Simulation summary

According to TM, Ac4N2SeO2 [C2/m, #12] (remark: doubtful: the cell and its end members may not have kept one structure) has an E_mix (ref. Ac4N2O3 and Ac4N2Se3, both C2/m) of 73.08 meV atom⁻¹.